Calculated properties

crystal	space group	case	functional	remark	energy of substitution [eV]
zirconium silicide Zr₅Si₃	Fmmm, No. 69	point defect Ge_{Si} (9-fold site), 1 out of 12	r2SCAN+D3(BJ)-ATM+SOC	-	0.19
Sr-Mg-Rh compound SrMg₂Rh₂	I4/mmm, No. 139	point defect Pb_{Mg}, 1 out of 10	hybrid DFT (HSE06)	-	-0.51
CdHg3Se4	Pmn21	P substituting for Se (site 1 of 3), 1 in 16	DFT (LDA)	doubtful: it includes the strain energy of another functional's geometry	1.29
Cu₂CoSiO₅	C2/m, No. 12	point defect Fe_{Co}, 1 out of 4	r2SCAN+rVV10	doubtful: it includes the strain energy of another functional's geometry	-0.42
RuRhCo	P3m1	Zn substituting for Rh, 1 in 9	DFT-PBEsol	-	0.04
Ba-Mg-Pd-Zn compound BaMgPdZn	R3m, No. 160	point defect Ca_{Mg}, 1 out of 8	MS1	doubtful: it includes the strain energy of another functional's geometry	0.67
GeBi2Te4	R-3m	P substituting for Bi, 1 in 8	PET-OMat-S (machine-learned potential)	doubtful: it includes the strain energy of another functional's geometry	1.01
β′-MoO₃	P2₁/c, No. 14	point defect Ge_{Mo} (site 2 of 2), 1 out of 8	DFT (LDA)	doubtful: it includes the strain energy of another functional's geometry	6.53
silver aluminum oxide AgAlO₂	Pna2₁, No. 33	point defect Ru_{Ag}, 1 out of 8	AM05	doubtful: it includes the strain energy of another functional's geometry	3.37
Ti-Ga compound Ti₃Ga	Pm3̄n, No. 223	point defect Al_{Ga}, 1 out of 8	r2SCAN+D3(BJ)	-	0.51
W3Mo	C2/m	Pb substituting for Mo, 1 in 8	hybrid DFT (HSE06)	doubtful	2.76
barium strontium oxide BaSr₃O₄	Pm3̄m, No. 221	point defect As_{O} (next to 6 Sr), 1 out of 16	DFT-PBEsol	-	5.94